Calculated properties

Within N12, Cs2MgZnAg2Se4 (space group C222, orthorhombic) is found to have a static dielectric constant ε_0 of 10.7.
Within r²SCAN+D3(BJ), Zn6HfO8 (space group Fm-3m, cubic) is found to have a static dielectric constant ε_0 of 23.2.
K2Li2SeTe (space group P4mm, tetragonal) was studied in r²SCAN+D3(BJ), where its static dielectric constant ε_0 equals 7.7.
Within PBEsol, CdHgMg4S6 (space group P3m1) (remark: doubtful) is found to have a static dielectric constant ε_0 of 8.8.
Within r2SCAN, Rb2GaH5 (space group I4mm) is found to have a static dielectric constant ε_0 of 5.8.
Within r2SCAN, AgCu2PS4 (space group Pmn21, orthorhombic) (ε_[010] = +1.6%, uniaxial) is found to have a static dielectric constant ε_0 of 9.6.
8H-silicon carbide (ε_[1-100] = -3%, uniaxial) was studied in r²SCAN+D3(BJ)-ATM, where its static dielectric constant ε_0 equals 9.8. Measurements on unstrained SiC (6H, P63mc) find a static permittivity of 9.8 (300 K).
Within LDA, RbCaCO3F (space group P-6m2, hexagonal) is found to have a static dielectric constant ε_0 of 7.2.
Within r2SCAN, lanthanum copper oxytelluride (space group P4/nmm, tetragonal) is found to have a static dielectric constant ε_0 of 19.3.
Ba2SrCaO4 (space group P2/m, monoclinic) (sheared by +1.8% between the [100] and [010] axes) was studied in r2SCAN, where its static dielectric constant ε_0 equals 39.0.
Sr2HfPtO6 (space group C2/m, monoclinic) (+3% biaxial (001) strain at constant perpendicular cell length) was studied in r2SCAN, where its static dielectric constant ε_0 equals 25.8.
ordered Hf0.5Zr0.5O2 (space group Pc, monoclinic) was studied in PBEsol, where its static dielectric constant ε_0 equals 24.1. In experiments on Hf0.5Zr0.5O2 (alloy, Pca21), the static permittivity is 36 (10 nm film, 1 kHz, zero bias, oxygen-rich (10 s ozone dose), ferroelectric, small-signal capacitance).
Within SG4, K3H2F (space group Immm, orthorhombic) (P = 3 GPa) is found to have a static dielectric constant ε_0 of 5.9.
Within r2SCAN, BaMgS2O8 (space group R-3) (+2.4% biaxial strain in the (10-10) plane, other dimensions held) is found to have a static dielectric constant ε_0 of 8.6.
KNN (space group Pm, monoclinic) (-2.25% biaxial (001) strain at constant perpendicular cell length) was studied in PBEsol, where its static dielectric constant ε_0 equals 58.1. In the lab, unstrained K0.5Na0.5NbO3 (alloy, Amm2) shows a static permittivity of 419 (ceramic, at 1 kHz, 99.4% dense).
MgLiAgTiSe4 (space group I-4, tetragonal) was studied in r2SCAN, where its static dielectric constant ε_0 equals 9.5.